monoclinic BaAsF (C2/m, No. 12) by rev-vdW-DF2 (remark: doubtful: it includes the strain energy of another functional's geometry) → E_f -2.32 eV atom⁻¹
tetragonal Ta4W (I4/m, No. 87) by HSE06 hybrid DFT → DOS within ~0.2 eV of E_F 0.820 states/eV per atom
PtAu4Ag4 (I4/mmm), (110) surface, 12.1 Å film by DFT (PBEsol) → DOS within ~0.2 eV of E_F 0.244 states/eV per atom
monoclinic HgZn3Se3Te (Pm, No. 6) by HSE06 hybrid DFT → theoretical largest spacing between adjacent energy levels near the Fermi level 1.103 eV, theoretical HOMO-LUMO gap 1.103 eV
L12 AuCu3, Ta_Cu, sublattice concentration 1/24 by PET-OMAD-S (machine-learned potential) → ΔE_sub 0.63 eV
tetragonal AuAlS2 (P42/m, No. 84) by WC → effective mass of electrons 0.66 m₀
orthorhombic NaO (Cmce, No. 64), (110) facet, 6.4 Å thin film by HSE06 hybrid DFT → E_surf 0.56 J/m2
tetragonal Ti2TaNb3Mn6 (I4mm, No. 107) by DFT (PBEsol) → E_f -0.24 eV atom⁻¹
monoclinic PtPdSi (Pm, No. 6), Ge_Si (site 3 of 3), sublattice concentration 1/12 by r2SCAN meta-GGA → lattice parameter a 6.349 Å, cell length b 3.591 Å, unit cell dimension c 6.422 Å, doped-site bond distance d_avg, averaged over the 9 nearest neighbours 2.550 Å, per-atom volume change ΔV/V_0 0.791 %
monoclinic NaHgSe (C2/m, No. 12), (010) facet, 5.4 Å thin film by GW (G₀W₀@r²SCAN) → theoretical E_gap 4.11 eV
tetragonal Mg4Ag5Zn (P4/mmm, No. 123), (110) facet, 6.9 Å thin film by HSE06 hybrid DFT → workfunction 4.05 eV
trigonal Sr3ScTi2O9 (P-3m1, No. 164), V_Ti^{0}, relative to the pure elements, supercell of 30 atoms by DFT (PBEsol) → E_form 16.72 eV
D03 Fe3Ga, Hg_Ga, sublattice concentration 1/8 by r²SCAN+rVV10 → ΔE_sub 1.84 eV
orthorhombic Ta2NbWRu2 (Cmmm, No. 65), (100) facet, 4.4 Å thin film by HSE06 hybrid DFT → theoretical E_gap 0.00 eV
orthorhombic Ba6Mg2In (Fmmm, No. 69), (001) facet, 9.1 Å thin film by vdW-DF → workfunction 1.19 eV
monoclinic Hf6Zr2C3N5 (Cm, No. 8), Zr_Hf^{0} (site 1 of 6), relative to the pure elements, supercell of 48 atoms by DFT (PBEsol) → E_form -0.15 eV
HfZrTi2Se8 (C2/m), sheet, 1 layer by HSE06+D3(BJ) (remark: doubtful: this k-mesh is coarse for a metal) → E_vac − E_CBM 5.17 eV
Pt3Al (P4/mbm) by DFT (PBEsol) → cell volume per atom 14.5 A^3/atom
tetragonal BaSrW2O8 (I-4m2, No. 119), (100) facet, 11.8 Å thin film by r²SCAN+rVV10 → valence band maximum below the vacuum level 7.53 eV
orthorhombic Ca2Zn3Ga4Si (C222, No. 21), Hg_Ga (site 2 of 3), sublattice concentration 1/12 by r²SCAN+SOC → DOS within ~0.4 eV of E_F 0.247 states/eV per atom
Fe11Si5 (Pm-3m), Sn substituting for Fe (next to 8 Fe), 9.09% Sn by r2SCAN meta-GGA → DOS within ~0.4 eV of E_F 0.512 states/eV per atom, spin polarization P close to the Fermi level 36.79 %, total spin magnetic moment of the cell 8.304 Bohr magnetons, largest on-site spin moment 2.970 Bohr magnetons
tetragonal MgSc3Fe2 (P4/mmm, No. 123), (110) facet, 11.0 Å thin film by DFT (PBEsol) → theoretical E_gap 0.00 eV
Nb2Rh2InSb (I-42d), (110) surface, 4.3 Å film by r2SCAN meta-GGA → workfunction 4.30 eV
CoAg3Cu2 (P3m1), (11-20) surface, 8.2 Å film by r2SCAN meta-GGA → workfunction 4.20 eV